WMoPtAl9 (space group P312), Sn substituting for Al (site 4 of 4), 1 in 27; r2SCAN; ΔE_sub: 1.31 eV
ThSi2-type YSi2, Lu incorporated on the Y sublattice, substitution level 1/10; N12; ΔE_sub: 0.33 eV
Mo3Se4 (space group R-3), B substituting for Se (3-fold site), 1 in 16; r2SCAN+D3(BJ)-ATM; ΔE_sub: 3.49 eV
Ca2LaIn9 (space group #123), Sc incorporated on the Ca sublattice, substitution level 1/4; PBEsol; ΔE_sub: 0.02 eV
delafossite AgInO2 (space group #166), Cd incorporated on the In sublattice, substitution level 1/7; PBEsol; ΔE_sub: 2.28 eV
CdSe (space group Fm-3m), Pt substituting for Cd, 1 in 27; optB88-vdW (remark: doubtful: it includes the strain energy of another functional's geometry); ΔE_sub: 0.68 eV
Ti5Ge3 (space group #193), Ir incorporated on the Ge sublattice, substitution level 1/12; PBEsol; ΔE_sub: 0.78 eV
Zr2ZnAl (space group #139), Pb incorporated on the Al sublattice, substitution level 1/8; PET-OMat-S (machine-learned potential); ΔE_sub: 0.74 eV
IrNi (space group #166), Pt incorporated on the Ni sublattice, substitution level 1/16; r2SCAN+rVV10; ΔE_sub: 0.07 eV
δ-LiAlO2, Hg incorporated on the Al sublattice, substitution level 1/10; WC; ΔE_sub: 9.75 eV
hexagonal WC (space group #187), Ru incorporated on the W sublattice, substitution level 1/18; OFR2 (remark: doubtful: it includes the strain energy of another functional's geometry); ΔE_sub: 1.17 eV
La6BiSb3Te2 (space group #2), Ba incorporated on the La sublattice (next to 1 Bi, 3 Sb and 2 Te), substitution level 1/18; WC (remark: doubtful: it includes the strain energy of another functional's geometry); ΔE_sub: 0.11 eV
Ti2CrZn (space group #123), Mo incorporated on the Ti sublattice, substitution level 1/16; HSE06; ΔE_sub: 0.30 eV
Ga6P5As (space group P31m), C substituting for P (site 1 of 2), 1 in 15; r2SCAN (remark: doubtful); ΔE_sub: 2.79 eV
FeSi2 (space group Cmce), Ir substituting for Fe (site 1 of 2), 1 in 8; optPBE-vdW (remark: doubtful: it includes the strain energy of another functional's geometry); ΔE_sub: 0.27 eV
WMo3S2Te6 (space group Pm), Bi substituting for Mo (site 3 of 3), 1 in 6; optB88-vdW (remark: doubtful: it includes the strain energy of another functional's geometry); ΔE_sub: 2.26 eV